Simulation summary

compound & space group & case & theory & result \\
\hline
C & Fd$\bar{3}$m & Sn-Al pair (Sn$_\text{C}$–Al$_\text{C}$), charge 0, spin 1/2, about Cs symmetry, nucleus: C with 4 C at 1.52 to 1.55 Å, 4.19 Å from the atom with the most spin & DD-PBE0 on HSE06 geometries & isotropic ¹³C hyperfine coupling a 14.4 MHz; axial ¹³C hyperfine coupling b (A∥ = a + 2b) 1.15 MHz; net spin on the atom (in its Voronoi cell) 0.010 electrons \\
4H-SiC & P6$_{3}$mc & Sc-Cl pair (Sc$_\text{Si}$–Cl$_\text{C}$), 4H polytype, charge -1, spin 1/2, on the hexagonal site of C and the quasi-cubic site of Si, about C1 symmetry, nucleus: C with 4 Si at 1.83 to 1.90 Å, 1.83 Å from the atom with the most spin & HSE06 & isotropic ¹³C hyperfine coupling a 29.4 MHz; axial ¹³C hyperfine coupling b (A∥ = a + 2b) 1.84 MHz; net spin on the atom (in its Voronoi cell) 0.030 electrons; net s spin on the atom (in its PAW sphere) 0.004 electrons; net p spin on the atom (in its PAW sphere) 0.004 electrons \\